First-principles data

crystal & space group & case & method & remark & result \\
\hline
bare monoclinic ZrO2(-111) & - & band of the antisymmetric C-H stretch of CH3 bonded to N (the lower in wavenumber of 2 such; one mode per cell) at the reacting site after the step SiMe3(NMe2) → SiMe3* + NMe2*, 1.3 nm² cell & r²SCAN+rVV10 & the product may have lower forms & mean internuclear distance r of the bonds taking part in the stretch 1.100 Å; longitudinal interatomic force constant (Cartesian IFC) of the bond 27.8 eV/Å² \\
Nb at the Σ5 (210)[001] symmetric tilt grain boundary in fcc Rh & - & one solute atom per 0.81 nm² & DFT-PBEsol & the same calculation in r2SCAN missed its lab check & segregation energy at the most stable site, relative to a substitutional site in bulk Rh (negative = favorable segregation) -0.17 eV \\
3C-gallium monophosphide & - & pair made of an O-for-P substitution and a Te-for-P substitution (O_P–Te_P), charge +1, spin 1/2, about C1 symmetry, nucleus: Ga with 3 P at 2.36 to 2.37 Å, with the most spin & PBEsol on HSE06 geometries & this charge is never the stable one & spin-up minus spin-down electron count in the atom's Voronoi cell 0.305 electrons \\
a-InGaZnO (In:Ga:Zn = 2:1:1) & - & O atom (bonded to 2 Ga and 1 Zn; 3.07 Å from the defect) at an O vacancy with one H 2.1 Å away (charge -1; as H on metal; the missing O was bonded to 2 In and 1 Ga; the metals nearest to the vacant site are Ga at 1.5 Å, In at 1.7 Å, In at 2.3 Å, Ga at 3.8 Å and In at 3.9 Å) & DFT-r2SCAN & such values missed their lab check; a learned potential made the glass; metals trap two of the electrons, and in HSE06 such forms are almost never as stable as charge +1; the sign means little, as η is near 1 & C_Q(¹⁷O) 4.77 MHz; asymmetry η_Q of the quadrupole coupling tensor 1 \\
perovskite modification of BaSnO3 & - & (110) film at 0% biaxial strain, space group Pm-3m, pseudocubic axes a ≤ b & r²SCAN+rVV10 & this method missed its lab check; r2SCAN+rVV10 missed a lab check of how strain shifts anatase's soft mode & soft-mode dielectric strength normalised to the sum over all polar phonons (E ∥ a) 0.33; b-axis soft-mode contribution normalized to the b-axis ionic dielectric constant 0.33 \\
H_i in a-Sn-Zn-O (Sn:Zn = 1:1) & - & model 2 (155 atoms/cell), Fermi level at E_C, reservoir ½H2 & DFT-r2SCAN & a learned potential made the glass; the activation energy is too high, to judge by measurements on In-Ga-Zn oxides & ΔE_f(min) + ΔE_m(long-range) for charge state +1 -0.27 eV \\
the gas-phase dissociation YCp2(SH) → YCp2 + SH & - & - & ωB97M-V//ωB97X-D3(BJ) & not checked against measurements & bond dissociation energy at 0 K 4.34 eV \\
initially bare cubic TaN(100), then modified (added O: 5.2 per nm²) & - & recoil ejection of N from the surface, kick along the outward normal to the N atom, which has 3 N-Ta bonds to the surface and lies 0.81 Å below the highest atom, 0.77 nm² cell at 0 K, one trajectory after a recoil of 10.39 eV & r²SCAN molecular dynamics & - & upward displacement of the N atom at 57.82 fs 3.54 Å; upward displacement of the N atom at 73.14 fs 4.04 Å \\
dissociation of adsorbed SiH3I into SiH3* and I* on Si-terminated Mo5Si3(110) & - & - & rev-vdW-DF2 & this method missed its lab check; it probably has a faster way to split; only an estimate, as no saddle converged & forward barrier E_a,fwd, referenced to the adsorbed reactant 0.33 eV; E_TS − E(gas-phase reactant) -1.09 eV \\
V-substituted 2H-WSe2 (P63/mmc, 12.5% of the W sublattice, 2.0×10²¹ dopants/cm³) & - & bulk layered host at its undoped r2SCAN+rVV10 lattice constants, regularly spaced neutral dopants, without spin-orbit effects & LAK on r²SCAN+rVV10 geometries & the same calculation in HSE06 missed its lab check; the sampled k-points may miss some valleys & m*_h,opt of the undoped host at matched carrier density with jellium compensation 0.886 m_0; unscreened plasmon energy of the undoped host at matched hole density in a homogeneous neutralizing background 1.77 eV \\
bare Ag(111) & - & ordered monolayer of the phosphonic acid C7H9O3P (R-PO(OH)2 → RPO3H* + ½ H2, R = benzyl) & optB88-vdW on rev-vdW-DF2 geometries & this kind of calculation missed its lab check & most favourable monolayer density in terms of energy per molecule (of 3.47, 3.97 and 4.63) 4.63 molecules/nm² \\
reaction cyclo[C(CH3)(Si)CHCHCHCH]* → (MeCp)* + Si* on Sc/Si-terminated ScSi(010) (axes c < a < b) & - & - & RPBE//rev-vdW-DF2 & - & forward barrier E_a,fwd, referenced to the adsorbed reactant 0.21 eV \\
Si2N2O (amorphous, surface groups per nm²: 1.7 NH2, 3.4 OH, 3.4 NH) & - & etch step (*O)SiF3 + HCl(g) → *OH + SiClF3(g) (HCl breaking the last Si-O back bond; once the site has reacted with 2 HF; the site also has a dative bond to *NH2), at the Si coordinated before reaction to three F (1.64, 1.64, 1.67 Å), one N (1.75 Å) and one O (1.77 Å), the 1.77 Å bond breaking, 1.18 nm² cell & r²SCAN+rVV10 & this method missed its lab check on barriers; a higher saddle may lie on the way; its edge-sharing tetrahedra may be unusually reactive; one patch of a glass that a learned potential made; one site of one small amorphous model; the reference surface relaxed to a lower form; the surface is metastable, as it has a lower form & E_TS (relative to separated reactants) 2.25 eV \\
alpha-aluminium oxide & #167 & pair made of a Cl-for-O substitution and a Ga-for-Al substitution (Cl_O–Ga_Al), charge +2, spin 1/2, about C1 symmetry, nucleus: Al with 5 O at 1.77 to 2.04 Å and 1 Cl at 2.27 Å, 2.01 Å from the atom with the most spin & DFT-HSE06 & the isotropic part lacks core polarization & ²⁷Al principal hyperfine constant A_ii (smallest in magnitude) -7.75 MHz; aluminum-27 A-tensor principal value ranked second by magnitude -9.88 MHz; principal ²⁷Al hyperfine coupling of largest magnitude -10.2 MHz \\
gas-phase DEA channel Pt(CO)3(py) + e⁻ → Pt(CO)3⁻ + py & - & py: pyridine & ωB97M-V//ωB97X-D3(BJ) & not checked against measurements & E_th (thermochemical, 0 K) -0.83 eV \\
amorphous oxide of In and Ga in the atomic ratio 1:1 & - & O atom (bonded to 2 In and 1 Ga; 2.20 Å from the defect) at an O vacancy holding one H (charge -1; as H on metal; the missing O was bonded to 1 In and 2 Ga; nearest metals Ga at 2.0 Å, Ga at 2.2 Å, In at 2.3 Å, In at 2.8 Å and In at 3.5 Å) & DFT-r2SCAN & such values missed their lab check; a learned potential made the glass; metals trap two of the electrons, and in HSE06 such forms are almost never as stable as charge +1; includes a lasting rearrangement of the glass & C_Q(¹⁷O) 4.63 MHz; asymmetry η_Q of the quadrupole coupling tensor 0.58 \\
cyclo[C(CH)CCHCHCH]* → cyclo[C(CH)CCCHCH]* + H* on the Al-terminated (10-11) surface of Ni2Al3 & - & - & r²SCAN+rVV10//rev-vdW-DF2 & not checked against measurements & surface reaction energy ΔE, each adsorbate in its own cell 0.04 eV \\
amorphous oxide of Ga and Zn in the atomic ratio 1:2 & - & Zn atom (bonded to 5 O at 1.99 to 2.13 Å), non-defective cell, melt-quench realization 3 & r²SCAN with semicore states & such values missed their lab check; a learned potential made the glass & ⁶⁷Zn quadrupolar coupling constant C_Q -10.5 MHz \\
zinc-blende ZnSe & - & Sb-for-Zn substitution (Sb_Zn), charge +1, defect conc. 1E20 cm-3, w/o free-carrier scattering & r²SCAN + T-matrix and Boltzmann transport & this method missed its lab check on dopants that give free carriers; the defect's scattering is probably a little low & mean phonon scattering rate at 0.5 THz due solely to defect-induced IFC changes 0.91 ns⁻¹; mean phonon scattering rate at 1 THz due solely to defect-induced IFC changes 84 ns⁻¹; mean phonon scattering rate at 1.5 THz due solely to defect-induced IFC changes 92 ns⁻¹; mean phonon scattering rate at 2 THz due solely to defect-induced IFC changes 58 ns⁻¹; mean phonon scattering rate at 3 THz due solely to defect-induced IFC changes 30 ns⁻¹ \\
amorphous In-Zn oxide (In:Zn = 2:1) & - & O atom (neighbours In at 2.12 Å (which has 6 O), In at 2.14 Å (3 O), Zn at 2.15 Å (4 O), In at 2.20 Å (5 O); 2.47 Å from the defect) at an O vacancy with one H 3.6 Å away (charge 0; as H on metal; the missing O was bonded to 3 In; the metals nearest to the vacant site are In at 2.0 Å, In at 2.0 Å, In at 2.7 Å, In at 3.4 Å and In at 3.5 Å) & LAK on r²SCAN geometries & not checked against measurements; a learned potential made the glass; it may ionize in a larger cell; this form is never the stable one in HSE06 & Fermi contact coupling A_iso of ¹⁷O -31.0 MHz; ¹⁷O HFC tensor principal value of least magnitude -23.5 MHz; ¹⁷O hyperfine tensor eigenvalue of second-largest magnitude -23.7 MHz; ¹⁷O hyperfine tensor eigenvalue of greatest magnitude -45.9 MHz \\
wurtzite AlN & P63mc & Mo on Al's site, charge 0, spin 1/2, about Cs symmetry & DD-PBE0 on HSE06 geometries & the ground state is unsure & total aluminum spin population 0.05 electrons; total molybdenum spin population 0.79 electrons; total nitrogen spin population 0.16 electrons \\
O2 on a GaAs(100)-(2×2) surface terminated by As-S heterodimers & - & non-dissociative adsorption, θ = 0.78 nm⁻² & RPBE-D3//r²SCAN+rVV10 & not checked against measurements; at best metastable, as a reacted form is lower in r2SCAN+rVV10; a bond of the surface opens & E_ad (negative values indicate attraction to the surface) -0.81 eV \\
amorphous InGaZnO4 surface with 6.9 OH groups per nm² & - & band of the antisymmetric deformation of CH3 bonded to C (6 modes per cell) at the reacting site before the step O-H* + O-SiH2(NHtBu)* → (O)2SiH2* + tBuNH2 (earlier: SiH2(NHtBu)2 binds at O-H and loses NHtBu as tBuNH2), 1.2 nm² supercell & r²SCAN+rVV10 & such values missed their lab check in r2SCAN+rVV10; one small patch, and a learned potential made the glass & mean harmonic wavenumber weighted by IR intensity 1491 cm^-1; ω_harm (D in place of H) 1063 cm^-1 \\
zero-bias junction of FE Hf0.5Zr0.5O2(001) (Pca2_1) with Ti-terminated TiN(111) on both sides & - & 8 cation planes thick, ordered alloy, rock-salt TiN strained to fit the film, abrupt single-domain model, polarization counted from cubic fluorite, with Sc in place of all the outermost cations and 1/2 O removed for each outermost cation at its top interface & TASK on r²SCAN+rVV10 geometries & not checked against measurements; electrons in the film probably pin an interface's barrier; such voltages were far off in lab checks, mostly with the wrong sign & built-in voltage V_bi (top minus bottom electron barrier, D = 0) 0.71 V \\